bare (110) face of tungsten, (cyclopentadienyl)tris(dimethylamido)hafnium adsorbed on a full inhibitor layer of N,N-dimethylaniline (bound by PhNMe2 → C8H10N* + ½ H2; 2.0 per nm²), surface cell area 1.48 nm² by rev-vdW-DF2//r2SCAN+rVV10 (remark: not checked against measurements) => molecular adsorption energy (negative if bound) -0.81 eV